Within r2SCAN+rVV10, the reaction C=C + H2O → C(OH)-CH of one molecule with one C=C bond in hydrogenated amorphous carbon with 36 atomic percent hydrogen (simulated as C96H54) (at one 1.34 Å bond picked as typical, with the attacked C bonded to 1 H and 2 C, and the double bond's other C to 3 C at angles of 117° and 126° to the bond, with the molecule beside it, before it reacts) (remark: the glass is a bond-switching model) is found to have an attacked-C Bader charge of -0.09 e, a Bader charge of the double bond's other C of 0.02 e, a Bader charge of the oxygen from the molecule of -1.24 e and a transferred-H Bader charge of 0.61 e.
Within rev-vdW-DF2, an ordered monolayer of the carboxylic acid C3H6O2 (R-COOH → RCOO* + H*, R = ethyl, H* on a surface anion) on bare (111) surface of Cu2O (molecules packed at 3.23 per nm², 1 to a cell) (remark: a non-stoichiometric surface may be more stable; protons moved, so the layer isn't quite the equation's product; includes a rearrangement of the surface) is found to have a ⟨N_bonds⟩ (molecule–surface) of 1 per molecule and a bond distance between the adsorbate O and the surface Cu of 1.87 angstrom.
Within r²SCAN, a Zn atom (bonded to 5 O; 3.93 Å from the defect) at interstitial H (charge -1; as a hydroxyl; nearest metals Zn at 2.4 Å, Ga at 2.5 Å, Zn at 2.6 Å, In at 2.8 Å and In at 3.0 Å) in a-InGaZnO (In:Ga:Zn = 5:1:6) (remark: such values missed their lab check; a learned potential made the glass; it may ionize in a larger cell; metals trap two of the electrons, and in HSE06 such forms are almost never as stable as charge +1) is found to have a ⁶⁷Zn quadrupolar coupling constant C_Q of -14.0 MHz and an EFG asymmetry parameter η of 0.02.
Within harmonic transition-state theory on RPBE//rev-vdW-DF2, CHCO* dissociation into CH* and CO* on Rh(111) is found to have a log10 of the forward rate constant in s⁻¹ at 200 °C of 10.2, a log10 of the forward rate constant in s⁻¹ at 300 °C of 10.7, a log10 of the forward rate constant in s⁻¹ at 400 °C of 11.1 and a log10 of the reverse rate coefficient in s⁻¹ per surface site at 300 °C, for unit coverages of the reacting species of 0.8.
Within r²SCAN, an O atom (bonded to 3 Ga; 3.75 Å from the defect) at interstitial H (charge -1; as a hydroxyl; nearest metals In at 2.5 Å, In at 2.5 Å, In at 2.8 Å, Zn at 2.8 Å and In at 3.0 Å) in amorphous InGaZnO4 generated with a cooling rate of 270 K/ps (remark: such values missed their lab check; a learned potential made the glass; metals trap two of the electrons, and in HSE06 such forms are almost never as stable as charge +1) is found to have a ¹⁷O QCC (C_Q) of 6.47 MHz and an EFG asymmetry parameter η of 0.39.
the [Pt(C2H7NO)(H2O)2]²⁺ complex in water (square planar, singlet, ligand bound by 1 alcohol OH and 1 amine N, protonated at coordinated alcohol O; ligand, in any protonation state: ethanolamine) was studied in B3LYP-D4/C-PCM with no outer waters, where its highest harmonic frequency equals 3770 cm⁻¹.
Within rev-vdW-DF2, the dissociation of adsorbed SiH2 into adsorbed SiH and H on Ni(111) is found to have a TS Si···H distance (bond cleavage) of 2.00 angstrom, an abs(ν_imag) at the TS, rigid slab of 398 cm⁻¹ and a q_Bader(ads) at the TS of 0.49 e.
Rh(i) in alpha-Al2O3 (R-3c) (total spin moment of 2 μB in the +1 charge state and 1 μB in the 0 charge state) was studied in HISS (remark: such values missed their lab check), where its PL FWHM (0 K, electron capture, initial charge +1) equals 0.54 eV and its spectral width of the emission at T = 0 K (h⁺ capture, initial q = 0) equals 0.67 eV.